We ran transition-state theory on r2SCAN+rVV10 on one Ar atom in densified amorphous SiO$_2$ network (at one cell's limiting aperture, a ring window of 9 Si and 9 O atoms, centered 1.99 Å from the closest atom of the undeformed glass, nearest contact Ar–O 2.54 Å) (remark: not checked against measurements; the glass is a bond-switching model; uncertain by an order of magnitude or more; a real film may be far more permeable) and found that its decimal logarithm of the permeability P (mol m⁻¹ s⁻¹ Pa⁻¹) of that simulation cell in the dilute-gas limit at 25 °C is -51.9, its decimal logarithm of the permeability P (mol m⁻¹ s⁻¹ Pa⁻¹) of that simulation cell in the dilute-gas limit at 200 °C is -38.0, its decimal logarithm of the permeability P (mol m⁻¹ s⁻¹ Pa⁻¹) of that simulation cell in the dilute-gas limit at 400 °C is -31.0 and its decimal logarithm of the permeability P (mol m⁻¹ s⁻¹ Pa⁻¹) of that simulation cell in the dilute-gas limit at 900 °C is -23.8.